Simulation summary

We ran r2SCAN on HSE06 geometries on a substitutional K impurity at the Ga site (K_{Ga}) in hexagonal gallium nitride (charge -1, spin 1/2, about Cs symmetry, nucleus: Ga with 4 N at 1.93 to 1.96 Å, 1.96 Å from the atom with the most spin) (remark: the isotropic part lacks core polarization; in a test radical the isotropic part was over 25% off the all-electron value) and found that its ⁶⁹Ga isotropic hyperfine coupling is -79.2 MHz and its dipolar hyperfine coupling T(⁶⁹Ga) (A∥ = A_iso + 2T) is -2.85 MHz.